{"compound": "platinum palladium vanadium germanide PtPdV₆Ge₄", "space_group": "Pm, No. 6", "method": "GGA-PBEsol", "formation energy [eV/atom]": -0.32}
{"compound": "TiNbAu₈ intermetallic", "space_group": "P4/m, No. 83", "method": "r²SCAN", "formation energy [eV/atom]": -0.18}
{"compound": "MgZnSi2Sb2As2", "space_group": "C2", "method": "r2SCAN+SOC", "formation energy [eV/atom]": -0.17}
{"compound": "Hf3Zr3MnSn2", "space_group": "P-62m", "method": "SCAN+rVV10", "remark": "doubtful: it includes the strain energy of another functional's geometry", "formation energy [eV/atom]": -0.41}
{"compound": "cadmium mercury sulfide CdHgS₂", "space_group": "I4̄2d, No. 122", "method": "LDA", "remark": "doubtful: it includes the strain energy of another functional's geometry", "formation energy [eV/atom]": -0.45}
{"compound": "BaPtAuAsSb", "space_group": "P4/nmm", "method": "MS0", "formation energy [eV/atom]": -0.81}
{"compound": "manganese iron arsenide Mn₂FeAs", "space_group": "F4̄3m, No. 216", "method": "OFR2", "remark": "doubtful: it includes the strain energy of another functional's geometry", "formation energy [eV/atom]": -0.07}
{"compound": "orthorhombic CsPbCl3", "space_group": "Pnma", "method": "r²SCAN", "formation energy [eV/atom]": -1.76}
{"compound": "lanthanum zinc arsenide LaZnAs₂", "space_group": "P4/nmm, No. 129", "method": "GGA-PBEsol", "formation energy [eV/atom]": -0.80}
{"compound": "calcium lutetium oxide CaLu₂O₄", "space_group": "Cmcm, No. 63", "method": "GGA-PBEsol", "formation energy [eV/atom]": -3.43}
{"compound": "Mn2SnPb3", "space_group": "Fmm2", "method": "GGA-PBEsol", "formation energy [eV/atom]": 0.21}
{"compound": "cobalt copper selenide Co₄CuSe₈", "space_group": "F4̄3m, No. 216", "method": "OFR2", "remark": "doubtful: it includes the strain energy of another functional's geometry", "formation energy [eV/atom]": -0.38}
{"compound": "güggenite (Cu₂MgO₃)", "method": "BEEF-vdW", "remark": "doubtful: it includes the strain energy of another functional's geometry", "formation energy [eV/atom]": -1.28}
{"compound": "AlCuSeS", "space_group": "P4̄, No. 81", "method": "GGA-PBEsol", "formation energy [eV/atom]": -0.71}
{"compound": "Fe4GaSn2Ge", "space_group": "I4mm", "method": "GGA-PBEsol", "formation energy [eV/atom]": 0.06}
{"compound": "hafnium niobium tin silicide Hf₆Nb₆SnSi₃", "space_group": "R3̄, No. 148", "method": "BEEF-vdW", "remark": "doubtful: it includes the strain energy of another functional's geometry", "formation energy [eV/atom]": -0.25}
{"compound": "TiSnS4", "space_group": "P21/c", "method": "PET-OMAD-S (machine-learned potential)", "formation energy [eV/atom]": -0.70}
{"compound": "Ba3PbCa4Te8", "space_group": "I4/mmm", "method": "PET-OMat-S (machine-learned potential)", "formation energy [eV/atom]": -1.48}
{"compound": "Y5AsSb4", "space_group": "I4/mmm", "method": "r2SCAN+rVV10", "formation energy [eV/atom]": -1.48}
{"compound": "Sc3Ru2Cu", "space_group": "P4/mmm", "method": "PET-OMat-S (machine-learned potential)", "formation energy [eV/atom]": -0.49}
{"compound": "Pt₂Zr₂TeS₂Se₅", "space_group": "Pm, No. 6", "method": "r2SCAN+rVV10", "formation energy [eV/atom]": -0.93}
{"compound": "CdZn2HgSe3Te", "space_group": "Cm", "method": "HSE", "formation energy [eV/atom]": -0.63}
{"compound": "nickel selenide Ni₂Se₃", "space_group": "R3̄, No. 148", "method": "optB88-vdW", "remark": "doubtful: it includes the strain energy of another functional's geometry", "formation energy [eV/atom]": -0.28}
{"compound": "CaAuAl intermetallic", "space_group": "P6̄2m, No. 189", "method": "LDA", "remark": "doubtful: it includes the strain energy of another functional's geometry", "formation energy [eV/atom]": -0.72}
{"compound": "CdK₂SbH", "space_group": "P2₁/m, No. 11", "method": "r²SCAN", "formation energy [eV/atom]": -0.44}
{"compound": "ZnSnPSb", "space_group": "Cc", "method": "TM", "remark": "doubtful: it includes the strain energy of another functional's geometry", "formation energy [eV/atom]": -0.04}
{"compound": "potassium gold gallium telluride KAuGa₂Te₄", "space_group": "I4̄, No. 82", "method": "WC", "remark": "doubtful: it includes the strain energy of another functional's geometry", "formation energy [eV/atom]": -0.30}
{"compound": "Zn₂Cd₂Se₃Te", "space_group": "Pm, No. 6", "method": "GGA-PBEsol", "formation energy [eV/atom]": -0.54}
{"compound": "ScAg₅ intermetallic", "space_group": "F4̄3m, No. 216", "method": "GGA-PBEsol", "formation energy [eV/atom]": -0.07}
{"compound": "Mg₅Ni intermetallic", "space_group": "P4/mmm, No. 123", "method": "HSE", "remark": "doubtful: it includes the strain energy of another functional's geometry", "formation energy [eV/atom]": -0.05}
{"compound": "Hf₂NbAg intermetallic", "space_group": "P4/mmm, No. 123", "method": "OFR2", "remark": "doubtful: it includes the strain energy of another functional's geometry", "formation energy [eV/atom]": -0.01}
{"compound": "SbTaO₄", "space_group": "Cmc2₁, No. 36", "method": "r²SCAN", "formation energy [eV/atom]": -2.41}